{"formula": "WMoS2Se2", "sg": "C2/m, no. 12", "case": "two-dimensional crystal, thickness of 2 layers", "xc": "rev-vdW-DF2", "E_vac − E_VBM [eV]": 5.97}
{"formula": "dialuminum trisulfide (Al2S3)", "sg": "I41md, no. 109", "case": "neutral Al vacancy defect (VAl), 40 atoms/cell", "xc": "DFT (LDA)", "total magnetic moment per cell [Bohr magnetons]": 1, "largest local spin magnetic moment μ_spin [Bohr magnetons]": 0.237}